Simulation summary

compound & symmetry & functional & remark & result \\
\hline
Sr6Fe(CN2)2N3 & P21212 & r2SCAN shifted to the HSE06 gap & - & n(0) 2.30; clamped-ion dielectric permittivity ε(∞) 5.27; index of refraction n for 589 nm light 2.45; birefringence in the long-wavelength limit 0.176; Δn(589 nm) 0.392; energy at which direct absorption first reaches 1 per micrometre 1.70 eV \\
C28H24N2O4S2 & P-1 & r2SCAN+rVV10 shifted to the HSE06 gap & - & n(0) 1.85; clamped-ion dielectric permittivity ε(∞) 3.41; index of refraction n for 589 nm light 1.93; birefringence in the long-wavelength limit 0.414; Δn(589 nm) 0.524; Vd 11 \\
rubidium copper hydride (RbCuH2) & Fd-3m & r2SCAN shifted to the HSE06 gap & - & n(0) 2.06; clamped-ion dielectric permittivity ε(∞) 4.26; index of refraction n for 589 nm light 2.16; Vd 15; energy at which direct absorption first reaches 1 per micrometre 3.77 eV; calculated E_onset − Eg 0.14 eV \\
K3InC12O12F18 & P-3 & r2SCAN shifted to the HSE06 gap & - & n(0) 1.44; clamped-ion dielectric permittivity ε(∞) 2.08; index of refraction n for 589 nm light 1.45; birefringence in the long-wavelength limit 0.027; Δn(589 nm) 0.028; Vd 69 \\
strontium indium fluoride (SrInF5) & C2/c & r2SCAN shifted to the HSE06 gap & - & n(0) 1.41; clamped-ion dielectric permittivity ε(∞) 1.98; index of refraction n for 589 nm light 1.41; birefringence in the long-wavelength limit 0.010; Δn(589 nm) 0.011; Vd 87 \\
Sr2MnN3 & P-1 & r2SCAN shifted to the HSE06 gap & - & n(0) 2.60; clamped-ion dielectric permittivity ε(∞) 6.78; index of refraction n for 589 nm light 2.95; birefringence in the long-wavelength limit 0.487; Δn(589 nm) 0.760; energy at which direct absorption first reaches 1 per micrometre 1.75 eV \\
C9H17NO3 & P21 & r2SCAN+rVV10 shifted to the HSE06 gap & - & n(0) 1.57; clamped-ion dielectric permittivity ε(∞) 2.48; index of refraction n for 589 nm light 1.59; birefringence in the long-wavelength limit 0.041; Δn(589 nm) 0.044; Vd 62 \\
α-ruthenium tetraphosphide & P21/c & r2SCAN shifted to the HSE06 gap & - & n(0) 3.75; clamped-ion dielectric permittivity ε(∞) 14.0; index of refraction n for 589 nm light 4.30; birefringence in the long-wavelength limit 0.093; Δn(589 nm) 0.388; energy at which direct absorption first reaches 1 per micrometre 1.64 eV \\
Tl6I5Br & C2/m & r2SCAN shifted to the HSE06 gap + SOC & - & n(0) 2.45; clamped-ion dielectric permittivity ε(∞) 6.00; index of refraction n for 589 nm light 2.76; birefringence in the long-wavelength limit 0.011; Δn(589 nm) 0.017; energy at which direct absorption first reaches 1 per micrometre 2.34 eV \\
strontium manganese bromide (Sr2MnBr6) & P21/c & r2SCAN+U+rVV10 shifted to the HSE06 gap & - & n(0) 1.88; clamped-ion dielectric permittivity ε(∞) 3.53; index of refraction n for 589 nm light 1.92; birefringence in the long-wavelength limit 0.016; Δn(589 nm) 0.017; Vd 34 \\
C14H10Ag2N2O9 & C2/c & r2SCAN+rVV10 shifted to the HSE06 gap & - & n(0) 1.86; clamped-ion dielectric permittivity ε(∞) 3.46; index of refraction n for 589 nm light 1.92; birefringence in the long-wavelength limit 0.320; Δn(589 nm) 0.345; Vd 18 \\
Li2MgRuO4 & P2/m & r2SCAN shifted to the HSE06 gap & - & n(0) 2.13; clamped-ion dielectric permittivity ε(∞) 4.55; index of refraction n for 589 nm light 2.23; birefringence in the long-wavelength limit 0.249; Δn(589 nm) 0.293; energy at which direct absorption first reaches 1 per micrometre 2.87 eV \\
potassium terbium plutonium telluride (K2TbPuTe4) & P2/m & r2SCAN+rVV10 shifted to the HSE06 gap & - & n(0) 2.43; clamped-ion dielectric permittivity ε(∞) 5.91; index of refraction n for 589 nm light 2.75; birefringence in the long-wavelength limit 0.214; Δn(589 nm) 0.502; energy at which direct absorption first reaches 1 per micrometre 2.02 eV \\
Tl2MnF5·H2O & Cmcm & r2SCAN+U+rVV10 shifted to the HSE06 gap & - & n(0) 1.76; clamped-ion dielectric permittivity ε(∞) 3.10; index of refraction n for 589 nm light 1.79; birefringence in the long-wavelength limit 0.059; Δn(589 nm) 0.065; Vd 35 \\
YBi2S4Cl & C2/m & r2SCAN shifted to the HSE06 gap + SOC & - & n(0) 2.94; clamped-ion dielectric permittivity ε(∞) 8.62; index of refraction n for 589 nm light 3.34; birefringence in the long-wavelength limit 0.187; Δn(589 nm) 0.283; energy at which direct absorption first reaches 1 per micrometre 2.39 eV \\
nickel gallium chromium oxide (NiGaCrO4) & Imma & r2SCAN+U shifted to the HSE06 gap & - & n(0) 2.02; clamped-ion dielectric permittivity ε(∞) 4.09; index of refraction n for 589 nm light 2.06; birefringence in the long-wavelength limit 0.035; Δn(589 nm) 0.039; Vd 34 \\
NaGeO(PO4) & C2/c & r2SCAN shifted to the HSE06 gap & - & n(0) 1.70; clamped-ion dielectric permittivity ε(∞) 2.89; index of refraction n for 589 nm light 1.71; birefringence in the long-wavelength limit 0.032; Δn(589 nm) 0.032; Vd 68 \\
RbMgBr3 & P63/mmc & r2SCAN+rVV10 shifted to the HSE06 gap & - & n(0) 1.76; clamped-ion dielectric permittivity ε(∞) 3.09; index of refraction n for 589 nm light 1.79; birefringence in the long-wavelength limit 0.004; Δn(589 nm) 0.004; Vd 38 \\
lead palladium protactinium selenide (PbPdPaSe3) & P21/m & r2SCAN+rVV10 shifted to the HSE06 gap & - & n(0) 3.05; clamped-ion dielectric permittivity ε(∞) 9.28; index of refraction n for 589 nm light 3.10; birefringence in the long-wavelength limit 0.222; Δn(589 nm) 0.571; energy at which direct absorption first reaches 1 per micrometre 1.68 eV \\
TlH2I & Pmmn & r2SCAN+rVV10 shifted to the HSE06 gap & - & n(0) 2.20; clamped-ion dielectric permittivity ε(∞) 4.85; index of refraction n for 589 nm light 2.34; birefringence in the long-wavelength limit 0.167; Δn(589 nm) 0.223; Vd 11 \\
stannite copper cadmium germanium sulfide & - & r2SCAN shifted to the HSE06 gap & - & n(0) 2.68; clamped-ion dielectric permittivity ε(∞) 7.17; index of refraction n for 589 nm light 2.95; birefringence in the long-wavelength limit 0.099; Δn(589 nm) 0.162; energy at which direct absorption first reaches 1 per micrometre 1.63 eV \\
Pb2Cd3(SeO3)4I2 & P2/c & r2SCAN shifted to the HSE06 gap + SOC & - & n(0) 2.06; clamped-ion dielectric permittivity ε(∞) 4.23; index of refraction n for 589 nm light 2.14; birefringence in the long-wavelength limit 0.129; Δn(589 nm) 0.150; Vd 16 \\
platinum tin selenide (PtSnSe4) & P2/m & r2SCAN+rVV10 shifted to the HSE06 gap & - & n(0) 3.67; clamped-ion dielectric permittivity ε(∞) 13.5; index of refraction n for 589 nm light 4.40; birefringence in the long-wavelength limit 0.210; Δn(589 nm) 0.662; energy at which direct absorption first reaches 1 per micrometre 1.29 eV \\
promethium oxide (Pm2O3) & Ia-3 & r2SCAN shifted to the HSE06 gap & 4f levels left out & n(0) 1.94; clamped-ion dielectric permittivity ε(∞) 3.76; index of refraction n for 589 nm light 1.98; Vd 38; energy at which direct absorption first reaches 1 per micrometre 5.25 eV; calculated E_onset − Eg 0.06 eV \\